{"compound": "P substituting for Rh at the Σ5 (310)[001] symmetric tilt grain boundary in CsCl-type RhAl", "system": "one solute atom per 0.84 nm²", "method": "DFT-r2SCAN", "remark": "not checked against measurements; the solute relaxes over 1 Å off that site", "segregation energy from a substitutional site in bulk RhAl (negative if bound) (most stable site) [eV]": -2.61}